Q: What does HSE06 give for a neutral N vacancy (site 3 of 4) in In3AlN4 (space group Pc, No. 7) (32-atom cell, μi = μi(pure element)) (remark: doubtful: it includes the strain energy of another functional's geometry)?
A: The E_f is 2.63 eV.

Q: What does r2SCAN+SOC give for a neutral In vacancy (next to 6 In, 4 Ti and 2 Zr) in ZrTi2In5 (space group I4/mmm, No. 139) (32-atom cell, μi = μi(pure element)) (remark: doubtful: it includes the strain energy of another functional's geometry)?
A: The E_f is 1.89 eV.

Q: What does PET-OMAD-S (machine-learned potential) give for a neutral In antisite on the Au site (next to 1 Au, 1 In and 6 Sn) in Au2InSn3 (space group P-6m2, No. 187) (36-atom cell, μi = μi(pure element))?
A: The E_f is 0.75 eV.

Q: What does r²SCAN give for a neutral Mg vacancy in Mg2Sc6C (space group Fm-3m, No. 225) (36-atom cell, μi = μi(pure element))?
A: The E_f is 2.41 eV.

Task: estimate the BLYP result for a neutral O vacancy (3-fold site) in LiMnPO4 (space group Cmcm) (28-atom cell, from the pure elements) (remark: not the ground state; doubtful: it includes the strain energy of another functional's geometry).
Answer: E_f 4.28 eV

Q: What does LDA give for a neutral Te vacancy (4-fold site) in K2Te5 (space group C2/m) (28-atom cell, K-rich) (remark: doubtful: it includes the strain energy of another functional's geometry)?
A: The E_f is 0.69 eV.

Task: estimate the WC result for a neutral Ag vacancy in Au3Ag (space group Cmmm, No. 65) (Au-rich limit, 32-atom supercell) (remark: doubtful: it includes the strain energy of another functional's geometry).
Answer: E_f 1.07 eV

Task: estimate the rVV10 result for a neutral Al vacancy in Ag5Al (space group P4/mmm, No. 123) (Ag-rich limit, 24-atom supercell) (remark: doubtful: it includes the strain energy of another functional's geometry).
Answer: E_f 0.39 eV

Q: What does HSE06 give for a neutral Ba vacancy in Ba4ScNb3O12 (space group Im-3m, No. 229) (40-atom cell, μi = μi(pure element)) (remark: doubtful: it includes the strain energy of another functional's geometry)?
A: The E_f is 2.67 eV.

Q: What does r²SCAN give for a neutral Sb vacancy in Zr6RhSb2 (space group P31m) (27-atom cell, from the pure elements)?
A: The E_f is 4.56 eV.

Q: What does HSE06 give for a neutral H vacancy in Ti3SnH (space group Pm-3m) (35-atom cell, from the pure elements) (remark: doubtful: it includes the strain energy of another functional's geometry)?
A: The E_f is 1.12 eV.

Task: estimate the r²SCAN result for a neutral Zn vacancy in La2ScZn (space group P4mm, No. 99) (32-atom cell, μi = μi(pure element)).
Answer: E_f 1.45 eV

Q: What does PET-OMAD-S+D3(BJ) (machine-learned potential) give for a neutral Te vacancy (site 6 of 6) in Mg3Cd2HgTe6 (space group Cm, No. 8) (36-atom cell, μi = μi(pure element))?
A: The E_f is 2.89 eV.

Task: estimate the optB88-vdW result for a neutral S vacancy (site 2 of 2) in Ga8TeSe5S2 (space group Pm, No. 6) (32-atom cell, μi = μi(pure element)) (remark: doubtful: it includes the strain energy of another functional's geometry).
Answer: E_f 3.00 eV

Q: What does r2SCAN+SOC give for a neutral N interstitial in ZrWN2 (space group P-6m2) (32-atom cell, from the pure elements) (remark: doubtful: it includes the strain energy of another functional's geometry)?
A: The E_f is -1.63 eV.

Q: What does r2SCAN+D3(BJ)+SOC give for a neutral Se vacancy (next to 3 Sn) in SnZnSe2 (space group P6_3mc, No. 186) (32-atom cell, μi = μi(pure element)) (remark: doubtful: it includes the strain energy of another functional's geometry)?
A: The E_f is 1.81 eV.

Q: What does r²SCAN give for a neutral Al-on-Pt antisite in LaPtPdAl2 (space group P4/nmm) (30-atom cell, from the pure elements)?
A: The E_f is 1.95 eV.

Q: What does PBEsol give for a neutral Ga vacancy (site 5 of 6) in InGa6P2As5 (space group Imm2) (28-atom cell, from the pure elements)?
A: The E_f is 3.70 eV.

Task: estimate the r²SCAN result for a neutral As antisite on the Ca site (10-fold site) in Ca2Zn2As3 (space group P-1, No. 2) (28-atom cell, μi = μi(pure element)).
Answer: E_f 4.47 eV

Q: What does SOGGA give for a neutral Ni antisite on the Ru site (next to 1 Ni, 5 Ru and 7 Ta) in Ta5Ru6Ni (space group Immm, No. 71) (24-atom cell, μi = μi(pure element)) (remark: doubtful: it includes the strain energy of another functional's geometry)?
A: The E_f is 0.55 eV.

Task: estimate the optB88-vdW result for a neutral Ga vacancy (4-fold site) in La2Pd4Ga3Al (space group P-4m2, No. 115) (30-atom cell, μi = μi(pure element)) (remark: doubtful: it includes the strain energy of another functional's geometry).
Answer: E_f 1.47 eV

Task: estimate the PBEsol result for a neutral Pt antisite on the Al site (next to 6 Al, 1 Ni, 3 Pt and 4 Rh) in Rh2PtNiAl4 (space group R-3m, No. 166) (32-atom cell, μi = μi(pure element)).
Answer: E_f 1.74 eV

Task: estimate the PBEsol result for a neutral Al vacancy (site 4 of 6) in Ta2NbNi3Al6 (space group Cm, No. 8) (36-atom cell, μi = μi(pure element)).
Answer: E_f 2.65 eV

Q: What does optB88-vdW give for neutral interstitial Li in MnAt2 (space group C2/m, No. 12) (At-rich limit, 36-atom supercell) (remark: doubtful: it includes the strain energy of another functional's geometry)?
A: The E_f is -0.73 eV.

Task: estimate the AM05 result for a neutral Ag vacancy in CaAg2Ge2 (space group I4/mmm, No. 139) (25-atom cell, μi = μi(pure element)) (remark: doubtful: it includes the strain energy of another functional's geometry).
Answer: E_f 1.01 eV

Q: What does SOGGA give for a neutral W-on-Be antisite (site 2 of 2) in C14 Be2W (space group P63/mmc) (36-atom cell, Be-rich) (remark: doubtful: it includes the strain energy of another functional's geometry)?
A: The E_f is 4.31 eV.

Q: What does r²SCAN give for a neutral Sc-on-Cu antisite in ScNi4Cu (space group F-43m) (24-atom cell, from the pure elements) (remark: doubtful)?
A: The E_f is -1.62 eV.

Task: estimate the MACE-MPA-0 (machine-learned potential) result for neutral interstitial Xe in KMgAgS2 (space group P2/c, No. 13) (40-atom cell, μi = μi(pure element)).
Answer: E_f 0.97 eV

Task: estimate the PET-MAD-S 1.6 (machine-learned potential) result for a neutral Nb-on-Pd antisite (site 5 of 5) in NbPd14Ag (space group P4/mmm) (32-atom cell, from the pure elements).
Answer: E_f -1.71 eV

Task: estimate the HSE06 result for a neutral Ag vacancy in Ba2AgAuAs2 (space group P-6m2, No. 187) (24-atom cell, μi = μi(pure element)) (remark: doubtful: it includes the strain energy of another functional's geometry).
Answer: E_f 0.85 eV

Q: What does N12 give for a neutral Si vacancy (site 1 of 3) in PtNi2Si3 (space group R3m, No. 160) (24-atom cell, μi = μi(pure element)) (remark: doubtful: it includes the strain energy of another functional's geometry)?
A: The E_f is 2.77 eV.

Task: estimate the PET-MAD-S 1.6 (machine-learned potential) result for neutral interstitial N in TaC (tantalum carbide) (space group I4/mmm, No. 139) ((001) biaxial strain ε = -1.6%, 32-atom cell, C-rich limit).
Answer: E_f 4.31 eV